Compound	Symmetry	System	Theory	Result
ScMn2Si2	I4/mmm, #139	using the DyMn2Si2 cell parameters	LDA+U	D(E) averaged from about 0.2 eV below to about 0.2 eV above EF 0.607 states/eV per atom; electron spin polarization in an energy window around EF -3.71 %; maximum local spin moment 1.673 Bohr magnetons
Mg3Rh2PtIn3	P-62m, #189	-	r2SCAN	D(E) averaged from about 0.2 eV below to about 0.2 eV above EF 0.438 states/eV per atom